Q: What does r2SCAN give for the (0 2 1) facet of Al2NiSc [Cmcm] (outermost layer Sc, subsurface Al)?
A: The Sc surface-atom displacement along the outward normal, referenced to the slab center is -0.15 Å.

Task: estimate the r2SCAN+rVV10 with HSE06 band edges result for a F dopant on a Se site (F_Se) in AgAuSe3Te [P2_1/m] (Wyckoff 2e, fractional coordinates (0.4, 0.25, 0.35), defect formation energy minimized over allowed chemical potentials).
Answer: E_form at the VBM (q = +1) 1.82 eV, E_form at the VBM (q = 0) 1.89 eV and E_form at the VBM (q = -1) 2.24 eV

Q: What does r2SCAN give for the (1 1 0) facet of MgNdSn [I4/mmm] (outermost layer a half-occupied layer of Mg, subsurface NdSn)?
A: The surface energy per unit area is 0.96 J/m^2.

Task: estimate the HSE06 result for N on As's site next to a vacancy of Ga in zinc-blende GaAs [F-43m] (remark: v_Ga can rearrange into a lower defect).
Answer: E_bind for (N_As–v_Ga)⁻¹ from N_As⁰ + v_Ga⁻¹ (positive if bound) 0.44 eV, E_bind for (N_As–v_Ga)⁻² from N_As⁰ + v_Ga⁻² (positive if bound) 0.45 eV and E_bind for (N_As–v_Ga)⁻³ from N_As⁰ + v_Ga⁻³ (positive if bound) 0.50 eV

Task: estimate the r2SCAN+rVV10 result for a dilute Sn solute in rhombohedral Bi [R-3m] (remark: it replaces Bi).
Answer: E_sol relative to the pure solute element 0.21 eV, dissolution enthalpy under solute-saturated conditions 0.21 eV and change in volume on solute incorporation -8.1 Å³ per solute atom

Q: What does r2SCAN+rVV10 with HSE06 band edges give for a N dopant on an O site (N_O) in dehydroxylated pyrophyllite (Al2O11Si4) (2i position, fractional coordinates 0.4, 0.18, 0.63)?
A: The full width at half maximum of the emission band at 300 K for electron capture at charge 0 is 0.90 eV.

Q: What does r2SCAN give for the (0 1 0) facet of orthorhombic strontium orthosilicate (outermost layer O, subsurface Sr2SiO2)?
A: The O surface-atom displacement along the outward normal, referenced to the slab center is -0.07 Å.

Task: estimate the r2SCAN+rVV10 result for AuF5Pb [C2/c].
Answer: shortest Au–F bond length 1.93 Å and shortest Pb–F bond length 2.24 Å

Q: What does r2SCAN+rVV10 give for Bi2Cl8CsCu [P-1]?
A: The mean atomic volume is 30.6 Å³ per atom.

Q: What does r2SCAN with HSE06 band edges give for a missing Ga atom (v_Ga) in ordered CuGa0.5Al0.5O2 [P-3m1] (remark: further charges may be stable)?
A: The (-2/-3) thermodynamic transition level above the valence band edge is 1.20 eV and the (-2/-3) thermodynamic transition level below the conduction band edge is 1.69 eV.

Task: estimate the HSE06 result for the N-S pair (N_i–S_N) in w-aluminum nitride (remark: S_N–N_i(+4) has rearranged away from the named sites; S_N–N_i(+4) may not be converged; shallow levels aren't counted).
Answer: highest charge state in which the defect is stable 4 e

Q: What does r2SCAN+rVV10 give for C4H5CuN2S3 [P21/c]?
A: The bulk interlayer spacing is 9.84 Å and the shortest distance between atoms in adjacent layers is 2.45 Å.

Q: What does r2SCAN+rVV10 give for a neutral missing S atom (v_S) in Bi3S6Sb [P2_1/m] (in the sulfur-rich limit, 2e position at fractional coordinates 0.23, 0.25, 0.26)?
A: The ΔE_f is 1.59 eV.

Task: estimate the r2SCAN with HSE06 band edges result for N vacancy in MgCN2 [P63/mmc].
Answer: (+1/0) thermodynamic transition level above the valence band edge 3.97 eV, (+1/0) thermodynamic transition level below the conduction band edge 1.00 eV, (0/-1) thermodynamic transition level above the valence band edge 4.45 eV, (0/-1) thermodynamic transition level below the conduction band edge 0.52 eV, (-1/-2) thermodynamic transition level above the valence band edge 4.64 eV and (-1/-2) thermodynamic transition level below the conduction band edge 0.33 eV

Task: estimate the r2SCAN with HSE06 band edges result for Al on Be's site in HgBeS2 [I-42d] (in the growth that favours it most).
Answer: E_form at the VBM (q = +1) -1.41 eV, E_form at the VBM (q = 0) 1.07 eV and E_form at the VBM (q = -1) 4.12 eV

Q: What does r2SCAN give for the (100) surface of SrPdIn4 [Cmcm] (ending in SrPdIn4 over SrPdIn4)?
A: The surface energy per unit area is 0.78 J/m^2.

Q: What does DD-RSH-CAM give for a Li interstitial (Li_i) in Li4O5W [P-1] (remark: further charges may be stable)?
A: The (+1/0) thermodynamic transition level above the valence band edge is 5.26 eV and the (+1/0) thermodynamic transition level below the conduction band edge is 1.38 eV.

Q: What does r2SCAN give for the (0001) facet of dolomite calcium magnesium carbonate [R-3] (outermost layer a half-occupied layer of Ca, subsurface CO3)?
A: The offset of occupied surface levels above the VB edge is 0.56 eV and the mean in-plane tensile surface stress is 0.0 N/m.

Q: What does HSE06 give for the (10-13) surface of SrAl12O19 [P63/mmc] (ending in Al (out of 3 Al) over half a plane of O and Al3O4, from the bulk band edges)?
A: The CBM depth below vacuum is 0.69 eV.

Task: estimate the r2SCAN+rVV10 result for AgBr2Cl5 [P1].
Answer: bulk interlayer spacing 5.45 Å and shortest distance between atoms in adjacent layers 3.08 Å

Q: What does r2SCAN+rVV10 give for AgCd2AlTe4 [I-42m]?
A: The shortest Al–Te bond length is 2.63 Å, the shortest Ag–Te bond length is 2.79 Å and the shortest Cd–Te bond length is 2.82 Å.

Q: What does r2SCAN give for the (011) surface of CaAu2 [Imma] (ending in Au over CaAu)?
A: The surface energy per unit area is 0.73 J/m^2.

Q: What does r2SCAN give for the (1 1 0) facet of BaGaPt [P2_13] (outermost layer Ba, subsurface BaGaPt)?
A: The mean in-plane tensile surface stress is 0.1 N/m.

Task: estimate the r2SCAN+U result for the (0 0 1) facet of Ca2HfMnO6 [P2_1/c] (outermost layer 2 O, subsurface MnHf, from the bulk band edges).
Answer: CBM depth below vacuum 4.00 eV

Q: What does r2SCAN with HSE06 band edges give for Mg on Cu's site in CuSCN [P63mc] (in equilibrium with the phases into which the crystal would decompose) (remark: further charges may be stable)?
A: The E_form at the VBM (q = +1) is 0.45 eV and the E_form at the VBM (q = -1) is 3.00 eV.

Task: estimate the HSE06 result for the (1 1 0) facet of tolovkite (IrSSb) (outermost layer S, subsurface Ir, from the bulk band edges).
Answer: IP 5.74 eV

Task: estimate the r2SCAN+rVV10 with HSE06 band edges result for the Li interstitial (Li_i) in platinum dioxide (PtO2) [P6_3mc] (remark: further charges may be stable).
Answer: zero-phonon energy for hole capture at a centre of charge 0 2.60 eV, structural relaxation energy after a defect of charge 0 captures a hole 0.66 eV, ⟨ħω⟩ (h⁺ capture, initial q = 0) 50 meV, Huang–Rhys factor (lower bound) for hole capture in the 0 charge state 13.2, crossing-point barrier for nonradiative multiphonon hole capture by the center in charge state 0 1.40 eV and vertical emission energy for radiative hole capture by the 0 state 1.93 eV

Task: estimate the HSE06 result for the (1 0 0) facet of C4H6HgN8 [I4_1/a] (outermost layer a half-occupied layer of N, subsurface CH, from the bulk band edges).
Answer: IP 7.69 eV

Task: estimate the PBE0 result for the vacancy-F pair (v_O–F_O) in monoclinic hafnium oxide.
Answer: (+3/+2) thermodynamic transition level above the valence band edge 3.87 eV, (+2/+1) thermodynamic transition level above the valence band edge 4.15 eV, (+1/0) thermodynamic transition level above the valence band edge 5.40 eV, (0/-1) thermodynamic transition level above the valence band edge 5.77 eV and (-1/-2) thermodynamic transition level above the valence band edge 6.00 eV

Q: What does r2SCAN+rVV10 give for AcOSbSe2 [P4/nmm]?
A: The exfoliation energy per unit area is 30.8 meV Å⁻², the energy of exfoliation is 53 meV atom⁻¹, the monolayer ionization energy is 5.16 eV and the electron affinity of the monolayer is 4.93 eV.

Q: What does r2SCAN with HSE06 band edges give for a Si dopant on a vanadium site (Si_V) in brannerite cadmium metavanadate?
A: The N_unpaired (q = +2) is 1, the N_unpaired (q = +1) is 0.00 and the N_unpaired (q = -1) is 0.00.

Q: What does r2SCAN with HSE06 band edges give for a missing O atom (v_O) in ordered In0.5Ga1.5O3 [Cm] (at (0.31, 0, 0.41), Wyckoff 2a) (remark: further charges may be stable; The perfect crystal gains by a distortion that a defect or a carrier set off in another calculation, so it is probably unstable at 0 K, and these numbers are for the undistorted form)?
A: The (+2/0) thermodynamic transition level above the valence band edge is 2.99 eV and the (+2/0) thermodynamic transition level below the conduction band edge is 0.36 eV.